Compound	System	Theory	Remark	Result
β-Si3N4(0001) with 6.0 NH2 and 6.0 NH per nm², after adding 2.7 HCl per nm²	one impact of a neutral 25 eV Ar atom, incident along the normal, aimed at a point 0.1 Å from the highest Si atom, on a line that passes 1.66 Å from H 4.3 Å above the top and 1.73 Å from N 3.3 Å above the top, slab at 0 K, depths below the host's highest atom, negative above it	r²SCAN molecular dynamics	the total energy wasn't well conserved; one trajectory, not a mean	projectile kinetic energy at 335.2 fs 1.85 eV
reaction Ru(C6H6)(chd)* + O* → Ru(cyclo[CH2CHCHCHCHCH])(C6H6)* + OH* on Ru(0001)	chd: 1,3-cyclohexadiene	harmonic transition-state theory on RPBE//rev-vdW-DF2	an adsorbate's ring lies on the surface, and has nearly left its metal	log10 of the reverse reaction rate per site in s⁻¹ at unit coverages and 300 °C -4.6
amorphous In-Ga-Zn-O (In:Ga:Zn = 4:1:1)	O atom (bonded to 4 In; 3.30 Å from the defect) at interstitial H (charge -1; as a hydroxyl; nearest metals Ga at 2.4 Å, In at 2.7 Å, In at 2.7 Å, In at 2.9 Å and In at 3.1 Å)	r2SCAN	not checked against measurements; a learned potential made the glass; metals trap two of the electrons, and in HSE06 such forms are almost never as stable as charge +1; includes a lasting rearrangement of the glass; without the cell's charged background, about 0.2 eV higher per unit of positive charge; with the core hole its sign may differ	initial-state ΔBE(O 1s) vs. the O mean in the defect-free film 0.18 eV; ΔE_B(O 1s, initial state) with respect to the same site in the defect-free cell -0.28 eV
AlH₃(N(CH₃)₃)(a) → AlH₃(a) + N(CH₃)₃(a) over Mo (110) at a Br precoverage of 5.3 per nm²	A = 1.12 nm²	rev-vdW-DF2	this method missed its lab check on clean surfaces' barriers; the layer rearranges into a higher form than its reference, and a lower one may exist; it may split as it lands; only an estimate, as no saddle converged	reaction barrier measured from the adsorbed reactant 1.75 eV
clean (110) surface of In₀.₅Ga₀.₅As	surface In atom (bonded to 3 As, and to Cl of the adsorbate; 0.3 Å below the adsorbate-free surface's top heavy atom) beside reacted HCl (split into Cl (on In) and H (on As)), at a coverage of 0.69/nm²	PBEsol ΔSCF on r²SCAN+rVV10 geometries	its lab check passed, but had no case like this; the alloy is an ordered stand-in; its calibration, in a metal, may not carry over; other products may be lower	E_B(In 3d5/2) (adsorbate-free surface E_vac = 0, calibrated to one experimental line) 448.73 eV
Ni diffusion along the Σ3 (112)[1-10] symmetric tilt grain boundary in fcc Al	-	r2SCAN	this method missed its lab check; may depend on the cell's width	diffusion activation energy along [111̄], including any defect formation 1.59 eV; activation energy difference relative to bulk diffusion, along the easiest direction -0.81 eV; ΔQ + E_seg for the direction of lowest activation energy, with ΔQ = Q_gb − Q_bulk -1.44 eV
unpassivated germanium (100) in the p(2×2) tilted-dimer structure	C atom (bonded to 3 H and C) of intact adsorbed Pt(MeCp)Me3, at a coverage of 0.78/nm²	HSE06 ΔSCF on r²SCAN+rVV10 geometries	not checked against measurements; partly dissociated, with a bond stretched by over 18%; at best metastable, as a reacted form is lower	core-level C 1s binding-energy shift (relative to C bonded to 3 H and C in gaseous Pt(MeCp)Me3) -1.01 eV
gas-phase dissociative electron attachment e⁻ + SbMe2Ph → SbMePh + CH3⁻	-	PBE0-D3(BJ)//ωB97X-D3(BJ)	not checked against measurements	0 K thermochemical threshold energy 2.48 eV
reaction of Rh(CH₂CHCH₂)₃ with CH₃CH₂OH to form Rh(CH₂CHCH₂)₂(CH₃CH₂O) and CH₃CHCH₂ in the gas phase	-	PW6B95-D3(BJ)//ωB97X-D3(BJ)	the same calculation in ωB97M-V missed its lab check on activation energies; the saddle lies below the separated products	activation enthalpy at 298 K relative to the separated reactants on the singlet surface 51.5 kJ mol⁻¹
Hf(NH₂)₃F···NH₃ precursor complex on the gas-phase protolysis pathway to Hf(NH₂)₄ + HF	2S+1 = 1	PBE0-D3(BJ)//ωB97X-D3(BJ)	not checked against measurements	298 K enthalpy referenced to the isolated reactants -59.6 kJ mol⁻¹
MoCl5 adsorbed on Si(111), with one Cl on each top Si atom	coverage 0.87 per nm², intact	HSE06-D3//r²SCAN+rVV10	not checked against measurements; the gap nearly closes, so it's sensitive to the cell and method	adsorbate binding energy E_b (more negative = stronger binding) -0.48 eV
aqueous cleavage of the Ge-Si bond of Ge(OH)2-Si on an edge of a ten-atom cage cut from silicon and capped with H, as on a (100) face, with Si elsewhere (a cluster model of SiGe) by HF	explicit solvation by 3 further H2O, 1 mol dm⁻³ etchant, associative mechanism as an alternative to the lowest route found	ωB97M-V/SMD//B3LYP-D4	this method missed its lab check; ωB97M-V's barriers for Ge and SiGe are far above those from measured etch rates	Gibbs free energy barrier at 25 °C (largest rise from the reactants or any preceding minimum) 128.7 kJ mol⁻¹